Simulation summary

Crystal  Symmetry  Case  Functional  Remark  Result  lab value
AsGa2In2N3  Pm  neutral nitrogen-site vacancy (V_N) (site 3 of 3), 32-atom cell  PBE  doubtful  net spin magnetic moment per cell 0.130 μ_B; largest on-site spin moment 0.010 μ_B  -
fcc Co(110) surface  -  7.4 Å film  PBEsol  -  near-Fermi-level density of states (DOS, window half-width ≈ 0.2 eV) 1.069 states/eV per atom; spin polarization P close to the Fermi level -74.05 %; largest on-site spin moment 1.803 μ_B  -
S2Se2TeZn5  I-4m2  -  PBE  -  m_e* 0.11 m0  -
Ge5N8Si  Pm  -  HSE06  -  calculated maximum bandgap in the neighbourhood of the Fermi energy 4.099 eV; calculated E_LUMO − E_HOMO 4.099 eV  -
AsNbPTa  Imm2  -  PBEsol  -  unit cell dimension a 3.358 Å; b 3.388 Å; lattice parameter c 11.46 Å; density 9.674 g/cm³; mean NN distance 2.539 Å; minimum interatomic distance 2.510 Å  -
Fe2Si(10-10) surface  P-3m1  10.1 Å film  MACE-MPA-0 (machine-learned potential)  -  surface energy γ 2.27 J/m^2  -
CGeSi2  R3m  neutral antisite germanium on the silicon sublattice (Ge_Si) (next to 1 C), 28-atom cell  rSCAN  -  near-Fermi-level density of states (DOS, window half-width ≈ 0.4 eV) 0.083 states/eV per atom  -
GaN3Sc2  P-3m1  neutral nitrogen-site vacancy (V_N) (next to 3 Ga and 3 Sc), under -0.5% of biaxial strain in the (0001) plane ({111} on the underlying cubic axes), 24-atom cell, from the pure elements  PBE  doubtful: it includes the strain energy of another functional's geometry  ΔE_f 2.91 eV  -
O2SZn3(100) surface  Imm2  7.0 Å film  PBE  -  calculated bandgap 1.78 eV  -
LuO7ScSi2  C2  gallium dopant on a silicon site (Ga_Si), 1 in 8  PBEsol  -  unit cell dimension a 6.606 Å; b 8.680 Å; lattice parameter c 4.745 Å; average nearest-neighbor distance at the 4-coordinate dopant site 1.822 Å; volumetric strain based on volume per atom 1.395 %  -
w-BN(11-20) surface  -  3.8 Å film  HSE03  -  electron affinity (EA) 3.67 eV  BN (cubic, F-43m): electron affinity = -0.3 eV
TlCl  Fm-3m  neutral Cl vacancy, 32-atom cell  PBE  doubtful  net spin magnetic moment per cell 0.479 μ_B; largest on-site spin moment 0.020 μ_B  -
MoSTe  -  neutral Te vacancy in a sheet, 36-atom cell, from the pure elements  PBEsol  doubtful: it includes the strain energy of another functional's geometry  ΔE_f 2.04 eV  -
NW(10-10) surface  P63mc  7.6 Å film  r2SCAN  doubtful: it includes the strain energy of another functional's geometry  surface energy γ 1.42 J/m^2  -
GaH2LiNa(110) surface  I4mm  6.4 Å film  PBE  -  vertical distance between the film's topmost and bottommost nuclei 4.875 Å; minimum interatomic distance 1.755 Å  -
Se2TaTe2Zr  P2/m  -  PBE  -  near-Fermi-level density of states (DOS, window half-width ≈ 0.4 eV) 0.482 states/eV per atom  -